Simulation summary

[MACE-MPA-0 (machine-learned potential)] Hf3InP [Cmcm, #63], uniaxial strain ε = +0.8% along [010]: strain energy per atom = 0.217 meV/atom, σ (uniaxial, tension positive) = 0.415 GPa
[SevenNet-l3i5+D3(BJ) (machine-learned potential)] PbCl2-type CdF2, (010) in-plane biaxial strain of +2%: strain energy per atom = 3.859 meV/atom, half-trace of the in-plane stress tensor (compression negative) = 2.452 GPa
[PET-OMat-S (machine-learned potential)] Mg2Co2Ga3 [C2/m], +2% biaxial strain in the (001) plane: strain energy per atom = 3.704 meV/atom, half-trace of the in-plane stress tensor (compression negative) = 1.741 GPa
[DFT (PBEsol)] FeCoSi [P3m1], -1% biaxial strain in the (11-20) plane (remark: doubtful): strain energy per atom = 3.117 meV/atom
[PET-OMat-S (machine-learned potential)] HfTa2W8 [C2/m, #12], +1.5% strain along [001], no Poisson relaxation: strain energy per atom = 4.300 meV/atom, σ (uniaxial, tension positive) = 5.336 GPa
[PET-OMAD-S+D3(BJ) (machine-learned potential)] tetragonal perovskite KNbO3, (110) in-plane biaxial strain of +1%: strain energy per atom = 2.009 meV/atom, half-trace of the in-plane stress tensor (compression negative) = 2.503 GPa
[MACE-MPA-0 (machine-learned potential)] AcCd2BiO6 [R3, #146], (0001) in-plane biaxial strain of -2.4%: strain energy per atom = 10.99 meV/atom, half-trace of the in-plane stress tensor (compression negative) = -4.672 GPa
[GAM] HfSi4C4Sn [Cm, #8], (001) in-plane biaxial strain of -3%: strain energy per atom = 22.52 meV/atom, half-trace of the in-plane stress tensor (compression negative) = -8.943 GPa